At the DFT (r2SCAN) level, O6PbSeSiSr [Cm, monoclinic] shows a formation energy from the elements of -2.18 eV per atom. According to DFT (r2SCAN), Ir2Ni2P3Y2 [I-4m2, tetragonal] has a formation energy from the elements of -1.13 eV per atom. At the DFT (r2SCAN) level, Li7Sn [Im-3m, cubic] shows a formation energy from the elements of -0.16 eV per atom. According to DFT (r2SCAN), GeSiP2N6 [C2/c] has a formation energy from the elements of -0.48 eV per atom. At the r2SCAN+U level, MnO6SrTc2 [Pmn21, orthorhombic] shows a formation energy from the elements of -2.15 eV per atom. According to DFT (r2SCAN), I2NbO4Ta [P21/m, monoclinic] has a formation energy from the elements of -2.28 eV per atom. According to DFT (PBEsol), VFeSb [P63/mmc] has a formation energy from the elements of 0.03 eV per atom. At the r2SCAN+U level, Rb2Mn2HF5 [Cm] shows a formation energy from the elements of -2.56 eV per atom. According to r2SCAN+U, Na11Ni5O16 [Cm, monoclinic] has a formation energy from the elements of -1.24 eV per atom. According to DFT (r2SCAN), AgLiSe [P1, triclinic] has a formation energy from the elements of -0.77 eV per atom. At the DFT (PBE) level, Cd2CeHg3Zn [Fmm2, orthorhombic] shows a formation energy from the elements of -0.15 eV per atom. According to DFT (r2SCAN), AlCoMnPt [P4/nmm, tetragonal] has a formation energy from the elements of -0.69 eV per atom. At the DFT (r2SCAN) level, K2RhTe2 [Immm, orthorhombic] shows a formation energy from the elements of -0.78 eV per atom. According to DFT (r2SCAN), Hf4N9Zr5 [I4/mmm, tetragonal] has a formation energy from the elements of -1.92 eV per atom. At the r2SCAN+rVV10 level, lutetium oxysulfate [I-42m, tetragonal] shows a formation energy from the elements of -2.90 eV per atom. At the DFT (r2SCAN) level, silver copper sulfide [P63/mmc, hexagonal] shows a formation energy from the elements of -0.12 eV per atom. At the DFT (r2SCAN) level, BaFe4P4Rb [Cmmm, orthorhombic] shows a formation energy from the elements of -0.64 eV per atom. According to DFT (PBE), Ba2F6LiNa [Fm-3m, cubic] has a formation energy from the elements of -3.38 eV per atom. At the r2SCAN+rVV10 level, F16K15 [I4/m, tetragonal] (no spin) shows a formation energy from the elements of -2.85 eV per atom. According to DFT (PBE), Na3Co4S8 [P-3m1] has a formation energy from the elements of -0.62 eV per atom. At the DFT (r2SCAN) level, Y2Co2Al [Immm] (no spin) shows a formation energy from the elements of -0.23 eV per atom. According to r2SCAN+rVV10, PtGa2I8 [C2/m] has a formation energy from the elements of -0.43 eV per atom. According to r2SCAN+U, Cl6HfNi [R-3, rhombohedral] has a formation energy from the elements of -1.64 eV per atom. According to DFT (r2SCAN), CuMnZn [P-3m1, trigonal] has a formation energy from the elements of -0.07 eV per atom. According to DFT (PBE), MgGa2SiN4 [Cmc21] has a formation energy from the elements of -0.75 eV per atom. At the DFT (r2SCAN) level, Ni2IrSi [I4/mcm] shows a formation energy from the elements of -0.40 eV per atom. At the r2SCAN+rVV10 level, Cr2RbSbTe2 [P63/mmc, hexagonal] shows a formation energy from the elements of -0.56 eV per atom. At the r2SCAN+rVV10 level, Rb2S4TaTl [I-42m, tetragonal] shows a formation energy from the elements of -1.24 eV per atom. According to DFT (PBE), LaPtSb [P4/nmm, tetragonal] has a formation energy from the elements of -0.97 eV per atom. At the DFT (r2SCAN) level, B5CSc2Ti2 [P-3m1, trigonal] shows a formation energy from the elements of -0.93 eV per atom. According to DFT (r2SCAN), W3Fe3C [Fd-3m] has a formation energy from the elements of 0.04 eV per atom. According to HSEsol, Rb3S4Ta [I-43m, cubic] has a formation energy from the elements of -1.34 eV per atom.